Computed values

## amorphous Si37Ti32Nb31 oxide
r2SCAN+rVV10 results
remark: a learned potential made the glass
harmonic vibrational heat capacity per unit mass at 100 K: 0.233 J/g·K
harmonic vibrational heat capacity per unit mass at 150 K: 0.358 J/g·K
harmonic vibrational heat capacity per unit mass at 200 K: 0.459 J/g·K
harmonic vibrational heat capacity per unit mass at 250 K: 0.538 J/g·K
harmonic vibrational heat capacity per unit mass at 300 K: 0.601 J/g·K
harmonic vibrational heat capacity per unit mass at 400 K: 0.689 J/g·K

## amorphous Ni61Au22P17
r²SCAN results
remark: a learned potential made the glass; the alloy has partly unmixed
harmonic vibrational heat capacity per unit mass at 100 K: 0.175 J/g·K
harmonic vibrational heat capacity per unit mass at 150 K: 0.223 J/g·K
harmonic vibrational heat capacity per unit mass at 200 K: 0.249 J/g·K
harmonic vibrational heat capacity per unit mass at 250 K: 0.263 J/g·K
harmonic vibrational heat capacity per unit mass at 300 K: 0.272 J/g·K
harmonic vibrational heat capacity per unit mass at 400 K: 0.282 J/g·K